Calculated properties

- intermetallic Ni2AgSn (P63/mmc): PET-OMat-S (machine-learned potential) (remark: without LO-TO splitting) ω_max(Γ) 228 cm⁻¹
- barium nickel silicide BaNi2Si (R-3m): HSE06 hybrid DFT bulk modulus B0 77 GPa